Simulation summary

| Compound | Case | Theory | Remark | Result |
|---|---|---|---|---|
| neutral Ga atom interacting with a neutral Sn atom in vacuum | state: lowest found, energy reference: free atoms | scalar-relativistic CCSD(T) | not checked against measurements | pair interaction energy at an interatomic distance of 0.8 Å 452.5 eV; pair interaction energy at an interatomic distance of 0.9 Å 281.0 eV; pair interaction energy at an interatomic distance of 1 Å 172.8 eV; pair interaction energy at an interatomic distance of 1.1 Å 107.2 eV; pair interaction energy at an interatomic distance of 1.2 Å 67.47 eV; pair interaction energy at an interatomic distance of 1.3 Å 43.11 eV |
| neutral K atom interacting with a neutral Ir atom in vacuum | state: lowest found, energy reference: free atoms | scalar-relativistic PBE0 | not checked against measurements | pair interaction energy at an interatomic distance of 0.3 Å 8388.2 eV; pair interaction energy at an interatomic distance of 0.35 Å 5623.0 eV; pair interaction energy at an interatomic distance of 0.4 Å 3878.1 eV; pair interaction energy at an interatomic distance of 0.45 Å 2730.5 eV; pair interaction energy at an interatomic distance of 0.5 Å 1969.5 eV; pair interaction energy at an interatomic distance of 0.6 Å 1095.4 eV |
| an isolated pair of neutral O and Pt atoms | lowest electronic state found, relative to the separate atoms | scalar-relativistic PBE0 | not checked against measurements | pair interaction energy at an interatomic distance of 0.2 Å 9728.9 eV; pair interaction energy at an interatomic distance of 0.25 Å 6004.0 eV; pair interaction energy at an interatomic distance of 0.3 Å 3887.8 eV; pair interaction energy at an interatomic distance of 0.35 Å 2596.7 eV; pair interaction energy at an interatomic distance of 0.4 Å 1799.3 eV; pair interaction energy at an interatomic distance of 0.45 Å 1285.8 eV |
| neutral Li atom interacting with a neutral Ir atom in vacuum | state: lowest found, energy reference: free atoms | scalar-relativistic LDA | not checked against measurements; lacks spin-orbit coupling, which matters here | pair interaction energy at an interatomic distance of 1.3 Å 4.576 eV; pair interaction energy at an interatomic distance of 1.4 Å 2.077 eV; pair interaction energy at an interatomic distance of 1.5 Å 0.481 eV; pair interaction energy at an interatomic distance of 1.6 Å -0.566 eV; pair interaction energy at an interatomic distance of 1.8 Å -2.106 eV; pair interaction energy at an interatomic distance of 2 Å -2.908 eV |
| neutral Be atom interacting with a neutral Te atom in vacuum | state: lowest found, energy reference: free atoms | scalar-relativistic ωB97M-V | not checked against measurements | pair interaction energy at an interatomic distance of 0.125 Å 9499.3 eV; pair interaction energy at an interatomic distance of 0.15 Å 6936.7 eV; pair interaction energy at an interatomic distance of 0.2 Å 4099.5 eV; pair interaction energy at an interatomic distance of 0.25 Å 2589.7 eV; pair interaction energy at an interatomic distance of 0.3 Å 1710.0 eV; pair interaction energy at an interatomic distance of 0.35 Å 1181.0 eV |
| an isolated pair of neutral Be and Rh atoms | lowest electronic state found, relative to the separate atoms | scalar-relativistic LDA | not checked against measurements | pair interaction energy at an interatomic distance of 0.125 Å 8307.6 eV; pair interaction energy at an interatomic distance of 0.15 Å 6011.7 eV; pair interaction energy at an interatomic distance of 0.2 Å 3533.8 eV; pair interaction energy at an interatomic distance of 0.25 Å 2284.0 eV; pair interaction energy at an interatomic distance of 0.3 Å 1525.7 eV; pair interaction energy at an interatomic distance of 0.35 Å 1040.6 eV |
| an isolated pair of neutral Al atoms | lowest electronic state found, relative to the separate atoms | scalar-relativistic ωB97M-V | not checked against measurements | pair interaction energy at an interatomic distance of 0.35 Å 1117.8 eV; pair interaction energy at an interatomic distance of 0.4 Å 816.9 eV; pair interaction energy at an interatomic distance of 0.45 Å 624.3 eV; pair interaction energy at an interatomic distance of 0.5 Å 494.8 eV; pair interaction energy at an interatomic distance of 0.6 Å 291.3 eV; pair interaction energy at an interatomic distance of 0.7 Å 171.4 eV |
| neutral Na atom interacting with a neutral Mo atom in vacuum | state: lowest found, energy reference: free atoms | scalar-relativistic MP2 | not checked against measurements | pair interaction energy at an interatomic distance of 1.2 Å 38.91 eV; pair interaction energy at an interatomic distance of 1.3 Å 26.47 eV; pair interaction energy at an interatomic distance of 1.4 Å 18.17 eV; pair interaction energy at an interatomic distance of 1.5 Å 12.72 eV; pair interaction energy at an interatomic distance of 1.6 Å 8.894 eV |
| neutral Mn atom interacting with a neutral In atom in vacuum | state: lowest found, energy reference: free atoms | scalar-relativistic MP2 | not checked against measurements | pair interaction energy at an interatomic distance of 1.3 Å 42.08 eV; pair interaction energy at an interatomic distance of 1.5 Å 20.97 eV; pair interaction energy at an interatomic distance of 1.6 Å 14.16 eV; pair interaction energy at an interatomic distance of 1.8 Å 6.633 eV; pair interaction energy at an interatomic distance of 2 Å 3.182 eV; pair interaction energy at an interatomic distance of 2.2 Å 1.391 eV |
| neutral Cd atom interacting with a neutral Pt atom in vacuum | state: lowest found, energy reference: free atoms | scalar-relativistic r2SCAN | not checked against measurements; lacks spin-orbit coupling, which matters here | pair interaction energy at an interatomic distance of 1.1 Å 188.9 eV; pair interaction energy at an interatomic distance of 1.2 Å 122.3 eV; pair interaction energy at an interatomic distance of 1.3 Å 78.98 eV; pair interaction energy at an interatomic distance of 1.4 Å 50.84 eV; pair interaction energy at an interatomic distance of 1.5 Å 32.38 eV; pair interaction energy at an interatomic distance of 1.6 Å 20.20 eV |
| neutral Fe atom interacting with a neutral Ir atom in vacuum | state: lowest found, energy reference: free atoms | scalar-relativistic MP2 | not checked against measurements; lacks spin-orbit coupling, which matters here | pair interaction energy at an interatomic distance of 1 Å 137.7 eV; pair interaction energy at an interatomic distance of 1.1 Å 80.38 eV; pair interaction energy at an interatomic distance of 1.2 Å 45.69 eV; pair interaction energy at an interatomic distance of 1.6 Å 4.383 eV; pair interaction energy at an interatomic distance of 1.8 Å -0.368 eV |
| isolated system of two neutral lithium atoms | state: lowest found, energy reference: free atoms | scalar-relativistic MP2 | not checked against measurements; less sure, as one determinant describes the pair poorly | pair interaction energy at an interatomic distance of 0.7 Å 18.48 eV; pair interaction energy at an interatomic distance of 0.8 Å 12.30 eV; pair interaction energy at an interatomic distance of 0.9 Å 8.666 eV; pair interaction energy at an interatomic distance of 1 Å 6.453 eV; pair interaction energy at an interatomic distance of 1.1 Å 5.026 eV; pair interaction energy at an interatomic distance of 1.2 Å 4.040 eV |
| neutral Co atom interacting with a neutral Hg atom in vacuum | state: lowest found, energy reference: free atoms | scalar-relativistic CCSD(T) | not checked against measurements; less sure, as one determinant describes the pair poorly | pair interaction energy at an interatomic distance of 0.9 Å 278.2 eV; pair interaction energy at an interatomic distance of 1 Å 176.7 eV; pair interaction energy at an interatomic distance of 1.1 Å 114.7 eV; pair interaction energy at an interatomic distance of 1.5 Å 22.13 eV |
| neutral Rb atom interacting with a neutral La atom in vacuum | state: lowest found, energy reference: free atoms | scalar-relativistic ωB97M-V | not checked against measurements | pair interaction energy at an interatomic distance of 2.4 Å 1.925 eV; pair interaction energy at an interatomic distance of 2.6 Å 0.779 eV; pair interaction energy at an interatomic distance of 2.8 Å 0.200 eV; pair interaction energy at an interatomic distance of 3 Å -0.114 eV; pair interaction energy at an interatomic distance of 3.25 Å -0.331 eV |
| neutral As atom interacting with a neutral Zr atom in vacuum | state: lowest found, energy reference: free atoms | scalar-relativistic LDA | not checked against measurements | pair interaction energy at an interatomic distance of 0.3 Å 8374.5 eV; pair interaction energy at an interatomic distance of 0.35 Å 5649.3 eV; pair interaction energy at an interatomic distance of 0.4 Å 3903.8 eV; pair interaction energy at an interatomic distance of 0.45 Å 2799.2 eV; pair interaction energy at an interatomic distance of 0.5 Å 2075.6 eV; pair interaction energy at an interatomic distance of 0.6 Å 1109.5 eV |
| neutral Mg atom interacting with a neutral Ir atom in vacuum | state: lowest found, energy reference: free atoms | scalar-relativistic ωB97M-V | not checked against measurements; lacks spin-orbit coupling, which matters here | pair interaction energy at an interatomic distance of 0.9 Å 169.7 eV; pair interaction energy at an interatomic distance of 1 Å 106.9 eV; pair interaction energy at an interatomic distance of 1.1 Å 67.65 eV; pair interaction energy at an interatomic distance of 1.2 Å 43.33 eV; pair interaction energy at an interatomic distance of 1.3 Å 28.09 eV; pair interaction energy at an interatomic distance of 1.4 Å 18.20 eV |
| neutral Ru atom interacting with a neutral Ag atom in vacuum | state: lowest found, energy reference: free atoms | scalar-relativistic PBE0 | not checked against measurements | pair interaction energy at an interatomic distance of 2.4 Å -1.222 eV |
| neutral Kr atom interacting with a neutral In atom in vacuum | state: lowest found, energy reference: free atoms | scalar-relativistic r2SCAN | not checked against measurements | pair interaction energy at an interatomic distance of 0.7 Å 887.8 eV; pair interaction energy at an interatomic distance of 0.8 Å 544.0 eV; pair interaction energy at an interatomic distance of 0.9 Å 334.6 eV; pair interaction energy at an interatomic distance of 1 Å 211.4 eV; pair interaction energy at an interatomic distance of 1.1 Å 138.1 eV; pair interaction energy at an interatomic distance of 1.2 Å 92.84 eV |
| neutral Ne atom interacting with a neutral Zn atom in vacuum | state: lowest found, energy reference: free atoms | scalar-relativistic r2SCAN | not checked against measurements | pair interaction energy at an interatomic distance of 0.15 Å 10105.0 eV; pair interaction energy at an interatomic distance of 0.2 Å 5764.2 eV; pair interaction energy at an interatomic distance of 0.25 Å 3661.0 eV; pair interaction energy at an interatomic distance of 0.3 Å 2439.5 eV; pair interaction energy at an interatomic distance of 0.35 Å 1640.0 eV; pair interaction energy at an interatomic distance of 0.4 Å 1133.3 eV |
| neutral Cr atom interacting with a neutral Nb atom in vacuum | state: lowest found, energy reference: free atoms | scalar-relativistic r2SCAN | not checked against measurements | pair interaction energy at an interatomic distance of 0.6 Å 920.8 eV; pair interaction energy at an interatomic distance of 0.7 Å 525.8 eV; pair interaction energy at an interatomic distance of 0.8 Å 293.2 eV; pair interaction energy at an interatomic distance of 0.9 Å 166.3 eV; pair interaction energy at an interatomic distance of 1 Å 95.78 eV; pair interaction energy at an interatomic distance of 1.1 Å 55.02 eV |
| neutral Na atom interacting with a neutral Hf atom in vacuum | state: lowest found, energy reference: free atoms | scalar-relativistic PBE0 | not checked against measurements | pair interaction energy at an interatomic distance of 0.6 Å 625.6 eV; pair interaction energy at an interatomic distance of 0.7 Å 357.7 eV; pair interaction energy at an interatomic distance of 0.8 Å 217.1 eV |
| neutral K atom interacting with a neutral W atom in vacuum | state: lowest found, energy reference: free atoms | scalar-relativistic ωB97M-V | not checked against measurements; lacks spin-orbit coupling, which matters here | pair interaction energy at an interatomic distance of 1 Å 144.9 eV; pair interaction energy at an interatomic distance of 1.1 Å 94.26 eV; pair interaction energy at an interatomic distance of 1.2 Å 62.46 eV; pair interaction energy at an interatomic distance of 1.3 Å 41.90 eV; pair interaction energy at an interatomic distance of 1.4 Å 28.28 eV; pair interaction energy at an interatomic distance of 1.5 Å 18.96 eV |
| neutral O atom interacting with a neutral Se atom in vacuum | state: lowest found, energy reference: free atoms | scalar-relativistic PBE0 | not checked against measurements | pair interaction energy at an interatomic distance of 1 Å 34.17 eV; pair interaction energy at an interatomic distance of 1.1 Å 16.37 eV; pair interaction energy at an interatomic distance of 1.2 Å 6.117 eV; pair interaction energy at an interatomic distance of 1.3 Å 0.392 eV; pair interaction energy at an interatomic distance of 1.4 Å -2.634 eV; pair interaction energy at an interatomic distance of 1.5 Å -4.057 eV |
| neutral I atom interacting with a neutral Cs atom in vacuum | state: lowest found, energy reference: free atoms | scalar-relativistic CCSD(T) | not checked against measurements | pair interaction energy at an interatomic distance of 2.4 Å 0.881 eV; pair interaction energy at an interatomic distance of 2.6 Å -1.408 eV; pair interaction energy at an interatomic distance of 2.8 Å -2.637 eV |